First-principles data

TiMo$_{2}$SnS$_{8}$ (space group P2/m, No. 10), at 4 GPa by hybrid DFT (HSE06) => DOS near E$_{F}$ (about ±0.4 eV) 0.176 states/eV per atom
HfZr$_{5}$C$_{3}$N$_{3}$ (space group Cm, No. 8), -3.6% biaxial strain in the (001) plane by DFT (r2SCAN) => DOS near E$_{F}$ (about ±0.4 eV) 0.270 states/eV per atom, E(ε) − E(0) 54.30 meV/atom, ⟨σ$_{∥}$⟩ (tension positive) -20.57 GPa
Nb$_{2}$VCr$_{2}$N$_{5}$ (space group R3m, No. 160) by MACE-MPA-0 (machine-learned potential) => elastic constant C$_{44}$ 136.3 GPa, Poisson's ratio (Hill) 0.342, longitudinal wave velocity of the polycrystalline aggregate 7.194 km/s, v$_{t}$ (polycrystal) 3.527 km/s, Debye characteristic temperature from elastic data 557.8 K
Nb5Ir (space group Cmmm), at 4 GPa by DFT (PBEsol) => DOS near E$_{F}$ (about ±0.2 eV) 0.579 states/eV per atom